B3LYP-D4/C-PCM predicts that the first transition state in the aqueous cleavage of the Si-C bond of Si(OH)3-CH3 (a cluster model of a low-k organosilicate) by acid hydrolysis with H3O⁺ (1 further explicit water, etchant at 1 mol/L, dissociative path; at this point: Si-C breaks and H transfer) has a Si-C distance (bond to the leaving group) of 1.976 Å and a magnitude of the imaginary frequency of 669 cm-1.

binary-encounter-Bethe (BEB) theory on G0W0 levels//ωB97X-D3(BJ) gives gaseous AuBr3 (name: gold tribromide) (remark: not checked against measurements) an electron-impact ionization rate coefficient (Maxwellian electrons, kT = 2 eV) of 5.8e-16 m³/s, an electron-impact ionization rate coefficient (Maxwellian electrons, kT = 3 eV) of 4.8e-15 m³/s, an electron-impact ionization rate coefficient (Maxwellian electrons, kT = 5 eV) of 3e-14 m³/s and an electron-impact ionization rate coefficient (Maxwellian electrons, kT = 10 eV) of 1.4e-13 m³/s.

PBEsol on HSE06 geometries predicts that the lithium–titanium complex (Li_i–Ti_Hf) in m-HfO2 (charge 0, spin 1/2, about C1 symmetry, nucleus: Ti with 7 O at 2.02 to 2.41 Å and 1 Li at 2.31 Å, part of the defect and with the most spin) (remark: transition-metal guests' couplings missed their lab check; the orbital term is left out, and may be large) has an axial ⁴⁷Ti hyperfine coupling b (A∥ = a + 2b) of -14.6 MHz.

transition-state theory on r2SCAN+rVV10 gives the reaction Zn-O + CH3OH → Zn-OCH3 + H-O of one molecule with one Zn-O bond in InGaZnO4 (amorphous) (for cleavage of one typical 1.99 Å bond between the Zn under attack (bound to 5 O) and the departing O (bound to 3 Zn and 1 Ga, at 101°, 105° and 132° to that bond)) (remark: not checked against measurements; a learned potential made the glass; other bonds change too; may be several orders of magnitude too high; the search is unsure in glasses with a metal; a higher saddle may lie on the way; no tunnelling or back reaction) a log10 of the rate constant in s⁻¹ (once the molecule is beside the bond, 25 °C) of 7.3 and a log10 of the rate per bond in s⁻¹ (in equilibrium with the gas at 1 bar, 25 °C) of -60.2.

optB86b-vdW on r2SCAN geometries gives Mn_i diffusion in Nb (space group Im-3m) (remark: not checked against measurements; a lower path may be missing; activation energies built on it missed their lab check) a migration barrier (in all three dimensions) of 0.12 eV.

r2SCAN on r2SCAN+rVV10 geometries gives a Co atom (in a molecule with no bond to the surface; bonded to 5 C and Co; one of 2 alike) of intact adsorbed dicobalt hexacarbonyl tert-butylacetylene on α-cristobalite SiO2(101) with 4.9 single silanols per nm² (coverage 0.61 per nm²) a Bader charge of Co (ground state) of 0.55 e, a Bader charge of Co (with the core hole, counting its charge) of 0.39 e and an adsorbate's gain of Bader electrons with the core hole (which overstates the charge transfer) of 0.04.

harmonic transition-state theory on r2SCAN+rVV10//rev-vdW-DF2 predicts that the reaction SiH3Cl* → SiH2Cl* + H* on Co/Si-terminated CoSi(100) precovered with 8.5 Cl per nm² (1.17 nm² cell) (remark: the same calculation in rev-vdW-DF2 missed its lab check on clean surfaces' barriers; the surface itself rearranges; the slab's lower magnetic state isn't used) has a log10 of the reaction probability per collision from the gas (300 °C, if the layer doesn't block it) of -7.7.

r²SCAN gives an O atom (bonded to 1 In, 1 Ga and 1 Zn; 3.11 Å from the defect) at an O vacancy with one H 2.4 Å away (charge -1; as H on metal; the missing O was bonded to 2 In, 1 Ga and 1 Zn; the metals nearest to the vacant site are In at 1.7 Å, Ga at 1.9 Å, Zn at 2.3 Å, In at 2.6 Å and Zn at 3.4 Å) in amorphous InGaZnO_x (In/Ga/Zn molar ratio 1/3/6) (remark: not checked against measurements; a learned potential made the glass; it may ionize in a larger cell; metals trap two of the electrons, and in HSE06 such forms are almost never as stable as charge +1; without the cell's charged background, about 0.2 eV higher per unit of positive charge; with the core hole its sign may differ) an initial-state O 1s binding-energy shift (relative to its element's mean in the defect-free film) of -0.73 eV and an initial-state O 1s binding-energy shift (relative to the same atom without the defect) of -0.04 eV.